{"compound": "a 2-atom Fe cluster on α-cristobalite SiO2(101) with 4.9 single silanols per nm²", "system": "unreacted with the surface", "method": "r²SCAN+rVV10", "remark": "this method missed its lab check; may include a change of the surface itself; rests on an intact structure that is metastable against reacting with the surface", "E(heaped or upright) − E(flat-lying) [eV]": -0.23}
{"compound": "clean m-HfO2(-111)", "system": "C atom (bonded to H, 2 C and Mg; one of 3 alike) of intact adsorbed MgCp2, adsorption density 0.76 nm⁻²", "method": "HSE06 ΔSCF on r²SCAN+rVV10 geometries", "remark": "its lab check passed, but had no case like this; partly dissociated, with a bond stretched by over 18%", "C 1s binding energy (referenced to the vacuum level of the adsorbate-free surface, calibrated to one measured line) [eV]": 289.32}
{"compound": "hexagonal Ta5N6", "space_group": "P63/mcm", "system": "interstitial H diffusion, rate-limiting transition state for 3D diffusion, H adjacent to 1 N", "method": "r²SCAN", "remark": "the real crystal is probably full of vacancies, unlike this ideal one", "shortest hydrogen-nitrogen distance [Å]": 1.04, "distance from H to the nearest ideal N lattice site [Å]": 0.92, "hydrogen hopping distance [Å]": 3.54}
{"compound": "O out-diffusion at the Ru(10-11) surface", "system": "absorbed O (up to 2.15 Å deep) to adsorbed, each in its lowest-energy site, 1.5 atoms/nm²", "method": "RPBE on rescaled rev-vdW-DF2 geometries", "remark": "the same calculation in rev-vdW-DF2 missed its lab check", "overall activation energy (no ZPE) [eV]": 0.05}
{"compound": "polar o-Hf0.5Zr0.5O2 with 12.5% of the cations replaced by Tm and 3.12% of the O sites left vacant as compensation", "system": "σ = 0, Hf14Zr14Tm4O62 SQS (one configuration), monodomain, direction 1 = longest axis, direction 3 = +P defined from the fluorite structure", "method": "HSE06", "remark": "not checked against measurements", "piezoelectric constant e31 [C/m²]": -0.13, "piezoelectric constant e32 [C/m²]": -0.97, "piezoelectric constant e15 [C/m²]": 0.17, "piezoelectric constant e24 [C/m²]": 0.66}
{"compound": "a free-standing (011) film of 8 cation layers cut from polar orthorhombic (Pca21) Hf0.5Zr0.5O2", "system": "polar axis c, Hf and Zr in alternate planes, with 2 × (OH⁻ added on the positive face and H⁺ added on the negative face) per 37 Å² cell", "method": "one-shot HSE06 on r²SCAN+rVV10 orbitals and geometries", "remark": "not checked against measurements; includes the effect of the field from its faces' net charge; the bare film is only metastable; it may have no barrier to the lower form; only metastable", "adsorption energy ΔE_ads of H2O on the bare slab, normalized per pair of surface charges added (negative if stabilizing) [eV]": -1.339}
{"compound": "monoclinic ZrO2", "space_group": "P21/c", "system": "Ti on Zr's site, net spin 1 μB at charge +1 and 0 μB at charge 0", "method": "HSE06", "remark": "the same atoms are lower as another defect; such values missed their lab check", "effective phonon energy ħΩ in charge state +1, along the +1/0 configuration coordinate [meV]": 34, "reorganisation energy λ for q = 0, starting at the q = +1 equilibrium geometry [eV]": 1.32, "SHR in charge state 0, from the geometry of charge state +1": 31, "effective phonon energy ħΩ in charge state 0, along the +1/0 configuration coordinate [meV]": 37, "0 K emission peak width (FWHM) for capture of a CBM electron by the +1 charge state [eV]": 0.58}
{"compound": "wurtzite GaN", "space_group": "P63mc", "system": "substitutional Cd impurity at the Ga site, charge 0, spin 1/2, about Cs symmetry, nucleus: Cd with 4 N at 2.14 to 2.26 Å, part of the defect, 2.26 Å from the atom with the most spin", "method": "HSE06", "remark": "the isotropic part lacks core polarization", "cadmium-111 principal hyperfine constant smallest in magnitude [MHz]": 326, "middle-magnitude eigenvalue of the ¹¹¹Cd hyperfine tensor A [MHz]": 468, "principal component of the ¹¹¹Cd A tensor largest in absolute value [MHz]": 469}